Calculated properties

DFT (PBEsol) predicts that an isolated C adatom on V(110) has a d_min(adatom–V) at the lowest-energy adsorption site of 1.91 angstrom, a Δz from the clean surface's topmost atom, at the most stable binding site of 0.35 angstrom, a net atomic charge from Bader analysis at the most stable site of -1.58 e and an abs(μ_spin) on the adatom (Hirshfeld, lowest site) of 0.00 Bohr magnetons.